Simulation summary

1. Si substituting for Ti at the coincidence interface of C54 TiSi2(001) with Ti-terminated TiN(111), one antisite atom per 1.38 nm², matched at 7:19 surface cells, rotated by 4.2°, TiN strained by -3.1% and -3.6%, with a the shortest axis and c the longest: r2SCAN (remark: not checked against measurements; an idealized interface, with no sites tried inside the TiN; the host has moments that may be an artifact; the interface was relaxed in a higher electronic state; the conductor would break within itself first) free-surface segregation energy from a substitutional site in bulk TiSi2 (negative if bound) (antisite atom on the TiN fracture surface) -3.60 eV